First-principles data

When an H atom (neighbours Ga at 1.83 Å (which has 3 O), In at 1.86 Å (5 O), Ga at 2.11 Å (4 O); nearest O at 2.48 and 2.52 Å) at an O vacancy holding one H (charge -1; as H on metal; the missing O was bonded to 1 In and 2 Ga; nearest metals Ga at 1.3 Å, Ga at 1.8 Å, In at 2.4 Å, Ga at 3.1 Å and Ga at 3.6 Å) in amorphous oxide of In and Ga in the atomic ratio 1:5 is calculated with r2SCAN (remark: such values missed their lab check, which had only other elements; a learned potential made the glass; the structure isn't a minimum in HSE06; it may ionize in a larger cell; metals trap two of the electrons, and in HSE06 such forms are almost never as stable as charge +1), the quadrupole coupling C_Q of ²H is -0.043 MHz and the field-gradient asymmetry η is 0.39.
When an H atom (neighbours Zn at 1.66 Å (which has 3 O), Zn at 1.68 Å (3 O); nearest O at 2.70 and 2.72 Å) at an O vacancy holding two H (charge 0; as two H on metals; the missing O was bonded to 2 Ga and 1 Zn; nearest metals Ga at 1.8 Å, Zn at 2.0 Å, Ga at 2.8 Å, Zn at 3.2 Å and Zn at 3.3 Å) in amorphous Ga-Zn oxide (Ga:Zn = 1:5) is calculated with r2SCAN (remark: such values missed their lab check, which had only other elements; a learned potential made the glass; includes a lasting rearrangement of the glass), the quadrupole coupling C_Q of ²H is 0.057 MHz and the field-gradient asymmetry η is 0.50.
We ran r2SCAN on an H atom (neighbours In at 1.87 Å (which has 5 O), Zn at 1.93 Å (4 O); nearest O at 2.58 and 2.66 Å) at an O vacancy holding one H (charge -1; as H on metal; the missing O was bonded to 1 In, 1 Ga and 1 Zn; nearest metals Ga at 1.8 Å, Zn at 1.9 Å, Zn at 2.5 Å, In at 2.7 Å and Ga at 3.6 Å) in amorphous multicomponent oxide with In, Ga and Zn cations in a mole ratio of 2:1:2 (remark: such values missed their lab check, which had only other elements; a learned potential made the glass; it may ionize in a larger cell; metals trap two of the electrons, and in HSE06 such forms are almost never as stable as charge +1) and found that its quadrupole coupling C_Q of ²H is 0.034 MHz and its field-gradient asymmetry η is 0.74.
We ran r2SCAN on an H atom (neighbours Zn at 1.87 Å (which has 3 O), In at 1.94 Å (5 O); nearest O at 2.64 and 2.66 Å) at an O vacancy holding one H (charge +1; as H on metal; the missing O was bonded to 2 In and 2 Zn; nearest metals Zn at 1.9 Å, In at 2.0 Å, Zn at 2.3 Å, In at 2.4 Å and Ga at 3.4 Å) in amorphous InGaZnO4 generated with a cooling rate of 3 K/ps (remark: such values missed their lab check, which had only other elements; a learned potential made the glass) and found that its quadrupole coupling C_Q of ²H is 0.047 MHz and its field-gradient asymmetry η is 0.17.
We ran LAK on r²SCAN geometries on an H atom (of a hydroxyl; nearest O at 0.992 and 1.78 Å; its O has In at 2.21 Å (which has 6 O), In at 2.24 Å (5 O), In at 2.37 Å (6 O)) at interstitial H (charge +1; as a hydroxyl; nearest metals Ga at 2.5 Å, In at 2.6 Å, In at 2.6 Å, In at 2.9 Å and In at 3.1 Å) in amorphous multicomponent oxide with In, Ga and Zn cations in a mole ratio of 5:1:3 (remark: such values missed their lab check, which had only other elements; a learned potential made the glass) and found that its quadrupole coupling C_Q of ²H is 0.215 MHz and its field-gradient asymmetry η is 0.05.
We ran HSE06 on r²SCAN geometries on an H atom (neighbours In at 1.79 Å (which has 5 O), In at 1.84 Å (5 O); nearest O at 2.24 and 2.60 Å) at an O vacancy holding one H (charge -1; as H on metal; the missing O was bonded to 2 In and 1 Ga; nearest metals Ga at 1.6 Å, In at 1.9 Å, In at 2.4 Å, In at 3.1 Å and Ga at 3.1 Å) in amorphous oxide of In and Ga in the atomic ratio 2:1 (remark: such values missed their lab check, which had only other elements; a learned potential made the glass; metals trap two of the electrons, and in HSE06 such forms are almost never as stable as charge +1) and found that its quadrupole coupling C_Q of ²H is 0.068 MHz and its field-gradient asymmetry η is 0.33.
When an H atom (of a hydroxyl; nearest O at 1.000 and 1.66 Å; its O has Ga at 1.90 Å (which has 4 O), Ga at 1.93 Å (4 O)) at interstitial H (charge +1; as a hydroxyl; nearest metals Ga at 2.4 Å, Zn at 2.5 Å, Ga at 2.5 Å, Ga at 2.6 Å and Zn at 3.3 Å) in amorphous oxide of Ga and Zn in the atomic ratio 2:1 is calculated with HSE06 on r²SCAN geometries (remark: such values missed their lab check, which had only other elements; a learned potential made the glass), the quadrupole coupling C_Q of ²H is 0.193 MHz and the field-gradient asymmetry η is 0.10.
When an H atom (neighbours Zn at 1.58 Å (which has 2 O), Zn at 1.75 Å (3 O); nearest O at 2.57 and 2.84 Å) at an O vacancy holding one H (charge +1; as H on metal; the missing O was bonded to 1 Ga and 3 Zn; nearest metals Zn at 1.7 Å, Zn at 2.1 Å, Ga at 2.7 Å, Zn at 2.7 Å and Ga at 3.5 Å) in amorphous multicomponent oxide with In, Ga and Zn cations in a mole ratio of 1:3:6 is calculated with r2SCAN (remark: such values missed their lab check, which had only other elements; a learned potential made the glass), the quadrupole coupling C_Q of ²H is 0.076 MHz and the field-gradient asymmetry η is 0.29.
We ran LAK on r²SCAN geometries on an H atom (of a hydroxyl; nearest O at 0.986 and 1.75 Å; its O has In at 2.19 Å (which has 6 O), In at 2.23 Å (5 O), In at 2.23 Å (5 O)) at interstitial H (charge +1; as a hydroxyl; nearest metals Zn at 2.3 Å, In at 2.6 Å, In at 2.7 Å, In at 2.7 Å and In at 2.8 Å) in amorphous oxide of In and Zn in the atomic ratio 2:1 (remark: such values missed their lab check, which had only other elements; a learned potential made the glass; the structure isn't a minimum in HSE06) and found that its quadrupole coupling C_Q of ²H is 0.223 MHz and its field-gradient asymmetry η is 0.06.
We ran HSE06 on r²SCAN geometries on an H atom (of a hydroxyl; nearest O at 0.982 and 1.96 Å; its O has Ga at 1.89 Å (which has 4 O), Ga at 1.92 Å (4 O)) at interstitial H (charge +1; as a hydroxyl; nearest metals Ga at 2.4 Å, Ga at 2.5 Å, Ga at 2.6 Å, Zn at 2.9 Å and Zn at 3.1 Å) in amorphous Ga-Zn oxide (Ga:Zn = 1:1) (remark: such values missed their lab check, which had only other elements; a learned potential made the glass; includes a lasting rearrangement of the glass) and found that its quadrupole coupling C_Q of ²H is 0.243 MHz and its field-gradient asymmetry η is 0.08.
When an H atom (of a hydroxyl; nearest O at 1.007 and 1.60 Å; its O has Zn at 1.98 Å (which has 4 O), Zn at 2.00 Å (4 O), In at 2.20 Å (5 O)) at interstitial H (charge +1; as a hydroxyl; nearest metals Zn at 2.4 Å, Zn at 2.4 Å, In at 2.6 Å, Ga at 2.7 Å and In at 2.9 Å) in amorphous In-Ga-Zn oxide (In:Ga:Zn = 5:1:6) is calculated with LAK on r²SCAN geometries (remark: such values missed their lab check, which had only other elements; a learned potential made the glass), the quadrupole coupling C_Q of ²H is 0.172 MHz and the field-gradient asymmetry η is 0.05.
When an H atom (neighbours Ga at 1.55 Å (which has 3 O); nearest O at 2.73 and 2.88 Å; H at 2.28 Å) at an O vacancy holding two H (charge 0; as two H on metals; the missing O was bonded to 3 Ga; nearest metals Ga at 2.1 Å, Ga at 2.3 Å, Ga at 2.9 Å, Zn at 3.0 Å and Ga at 3.2 Å) in amorphous multicomponent oxide with In, Ga and Zn cations in a mole ratio of 1:4:1 is calculated with r2SCAN (remark: such values missed their lab check, which had only other elements; a learned potential made the glass; includes a lasting rearrangement of the glass), the quadrupole coupling C_Q of ²H is 0.075 MHz and the field-gradient asymmetry η is 0.02.
When an H atom (neighbours Ga at 1.51 Å (which has 3 O); nearest O at 2.56 and 2.58 Å) at an O vacancy holding one H (charge -1; as H on metal; the missing O was bonded to 1 In and 2 Ga; nearest metals Ga at 1.7 Å, Ga at 1.9 Å, In at 2.2 Å, In at 3.2 Å and Ga at 3.5 Å) in amorphous In-Ga oxide (In:Ga = 1:2) is calculated with HSE06 on r²SCAN geometries (remark: such values missed their lab check, which had only other elements; a learned potential made the glass; the structure isn't a minimum in HSE06; metals trap two of the electrons, and in HSE06 such forms are almost never as stable as charge +1), the quadrupole coupling C_Q of ²H is 0.088 MHz and the field-gradient asymmetry η is 0.04.
When an H atom (of a hydroxyl; nearest O at 0.972 and 2.58 Å; its O has In at 2.16 Å (which has 5 O), In at 2.29 Å (6 O), In at 2.46 Å (6 O)) at interstitial H (charge +1; as a hydroxyl; nearest metals In at 2.7 Å, In at 2.7 Å, In at 2.7 Å, In at 3.2 Å and In at 3.2 Å) in amorphous multicomponent oxide with In, Ga and Zn cations in a mole ratio of 10:1:1 is calculated with LAK on r²SCAN geometries (remark: such values missed their lab check, which had only other elements; a learned potential made the glass; the structure isn't a minimum in HSE06), the quadrupole coupling C_Q of ²H is 0.286 MHz and the field-gradient asymmetry η is 0.02.
When an H atom (neighbours Zn at 1.75 Å (which has 4 O), In at 2.06 Å (5 O), In at 2.13 Å (5 O), In at 2.30 Å (4 O); nearest O at 2.41 and 2.47 Å) at an O vacancy with one H 3.4 Å away (charge -1; as H on metal; the missing O was bonded to 3 In and 1 Zn; the metals nearest to the vacant site are In at 1.7 Å, In at 2.0 Å, In at 2.4 Å, In at 2.5 Å and Zn at 3.7 Å) in amorphous oxide of In and Zn in the atomic ratio 5:1 is calculated with LAK on r²SCAN geometries (remark: such values missed their lab check, which had only other elements; a learned potential made the glass; the structure isn't a minimum in HSE06; it may ionize in a larger cell; metals trap two of the electrons, and in HSE06 such forms are almost never as stable as charge +1), the quadrupole coupling C_Q of ²H is 0.020 MHz and the field-gradient asymmetry η is 0.85.
We ran r2SCAN on an H atom (neighbours In at 1.86 Å (which has 5 O), In at 2.36 Å (5 O); nearest O at 2.73 and 2.75 Å) at an O vacancy holding one H (charge +1; as H on metal; the missing O was bonded to 3 In and 1 Ga; nearest metals In at 2.0 Å, In at 2.4 Å, Ga at 2.5 Å, In at 2.6 Å and In at 2.8 Å) in amorphous oxide of In and Ga in the atomic ratio 3:1 (remark: such values missed their lab check, which had only other elements; a learned potential made the glass; includes a lasting rearrangement of the glass) and found that its quadrupole coupling C_Q of ²H is 0.034 MHz and its field-gradient asymmetry η is 0.18.